DFT (LDA) predicts that Rb2MoCl4Br2 (I4/mmm) has a density of states within about 0.2 eV of the Fermi energy of 0.514 states/eV per atom, a spin polarisation near the Fermi level of 99.92 % and a maximum site-projected spin moment of 1.605 μB.

r2SCAN+SOC predicts that La2Ni3Sn (P-6m2) has a density of states within about 0.2 eV of the Fermi energy of 0.765 states/eV per atom.

r2SCAN+rVV10 predicts that SnPbGe₂ (Pmc2₁) has a density of states within about 0.2 eV of the Fermi energy of 0.066 states/eV per atom.

PBEsol+SOC gives NiCu (P6̄m2) a density of states within about 0.2 eV of the Fermi energy of 0.885 states/eV per atom.

DFT (LDA) predicts that Ge₆SiC (R3m) (uniaxial strain ε = -0.5% along [0001]) has a density of states within about 0.2 eV of the Fermi energy of 0.062 states/eV per atom, an energy relative to the unstrained structure of 0.291 meV per atom and a uniaxial stress (tension positive) of -0.988 GPa.

DFT-PBEsol predicts that Ir₃PtSi₄ (P4/mmm) has a density of states within about 0.2 eV of the Fermi energy of 0.539 states/eV per atom.

LDA (VWN) gives Ta₂Ge (I4/mcm) a density of states within about 0.2 eV of the Fermi energy of 0.604 states/eV per atom.

rVV10 predicts that A15 V₃Ge has a density of states within about 0.2 eV of the Fermi energy of 1.586 states/eV per atom.

r2SCAN+rVV10 gives FePbF6 (R-3) (on the lattice of FeSnF6) a density of states within about 0.2 eV of the Fermi energy of 0.132 states/eV per atom, a spin polarisation near the Fermi level of -61.98 % and a maximum site-projected spin moment of 4.040 μB.

DFT (r2SCAN) gives HfRu2Si2 (I4/mmm) a density of states within about 0.2 eV of the Fermi energy of 0.303 states/eV per atom.

vdW-DF3-opt1 gives FeSi2 (P4/mmm) (+1% uniaxial strain along [001]) a density of states within about 0.2 eV of the Fermi energy of 0.407 states/eV per atom, a mean Fermi velocity ⟨vF⟩ of 2.435 10⁵ m/s, an energy relative to the unstrained structure of 1.595 meV per atom and a uniaxial stress (tension positive) of 4.138 GPa.

AM05 predicts that MoCuAl (P4/nmm) has a density of states within about 0.2 eV of the Fermi energy of 0.401 states/eV per atom.

r2SCAN-L gives RuPdNi₂ (P4/mmm) (remark: doubtful: a missing or small moment may come from starting with too little spin, or none) a density of states within about 0.2 eV of the Fermi energy of 1.794 states/eV per atom and a mean Fermi velocity ⟨vF⟩ of 2.527 10⁵ m/s.

HISS gives ZrTi₂Pd (P4/mmm) a density of states within about 0.2 eV of the Fermi energy of 0.883 states/eV per atom and a mean Fermi velocity ⟨vF⟩ of 3.347 10⁵ m/s.

DFT (r2SCAN) gives Hf₂As (I4/mmm) a density of states within about 0.2 eV of the Fermi energy of 0.619 states/eV per atom, a mean Fermi velocity ⟨vF⟩ of 3.856 10⁵ m/s, a direction-averaged Drude plasma frequency of 3.900 eV, a free-carrier plasma energy in the ab plane of 3.266 eV, a c-axis unscreened plasma energy of 4.929 eV and a ρ × λ (directional average) of 14.26 10⁻¹⁶ Ω m².

rev-vdW-DF2+U+SOC predicts that ScGeS (P4/nmm) has a density of states within about 0.2 eV of the Fermi energy of 0.330 states/eV per atom.